First-principles data

We ran GGA-PBEsol on Nb₂Mn₃Ge [R-3m, #166] and found that its frequency of the lowest Γ-point optical mode (negative values denote imaginary frequencies) is 130.7 cm-1.